Computed values

## Cs₂TeCl₄I₂ in I4/m
GGA-PBEsol results
directional harmonic mean hole mass ⟨1/m_h*⟩⁻¹: 2.450 m_e
Hill-averaged shear modulus G_H: 5.17 GPa
E_Hill: 13.42 GPa
single-crystal elastic constant C11: 19.44 GPa
single-crystal elastic constant C12: 7.36 GPa

## GeClF3 in Cmc21, at 3 GPa
r²SCAN+D3(BJ) results
remark: doubtful
directional harmonic mean hole mass ⟨1/m_h*⟩⁻¹: 3.036 m_e

## rhombohedral CdUO₄, under biaxial strain of +1.5% in the (0001) plane
GGA-PBEsol results
directional harmonic mean hole mass ⟨1/m_h*⟩⁻¹: 1.454 m_e
ΔE vs. the undeformed cell: 3.515 meV/atom
mean in-plane normal stress in the tension-positive convention: 2.933 GPa

## C20H28O4 in P-1
TM results
remark: doubtful
directional harmonic mean hole mass ⟨1/m_h*⟩⁻¹: 5.714 m_e

## AlGa₂P₃ in Cm, under biaxial strain of -1% in the (010) plane
r²SCAN results
directional harmonic mean hole mass ⟨1/m_h*⟩⁻¹: 0.347 m_e
ΔE vs. the undeformed cell: 2.596 meV/atom
mean in-plane normal stress in the tension-positive convention: -1.978 GPa

## C10H12N2 in P21/c, at 2 GPa
rVV10 results
directional harmonic mean hole mass ⟨1/m_h*⟩⁻¹: 1.565 m_e

## ZnCd₂S₂Se in Cmc2₁
GGA-PBEsol results
directional harmonic mean hole mass ⟨1/m_h*⟩⁻¹: 0.347 m_e

## Mg2CdI6 in C2/m, at 8 GPa
GLLB-SC results
directional harmonic mean hole mass ⟨1/m_h*⟩⁻¹: 0.715 m_e